Simulation summary

W₂GePt₃ (Cm) by PET-OMAD-S (machine-learned potential) -> lowest optical phonon frequency at Γ (imaginary shown as negative) 71.95 cm^-1
CuSeF (C2/m) by rVV10 -> lowest optical phonon frequency at Γ (imaginary shown as negative) -72.57 cm^-1
p-chloranil (C₆Cl₄O₂), at 1.5 GPa by SevenNet-l3i5+D3(BJ) (machine-learned potential) -> lowest optical phonon frequency at Γ (imaginary shown as negative) 25.79 cm^-1
Ta₄ZnPbC₂ (P6̄m2) by PET-OMAD-S (machine-learned potential) -> lowest optical phonon frequency at Γ (imaginary shown as negative) 43.03 cm^-1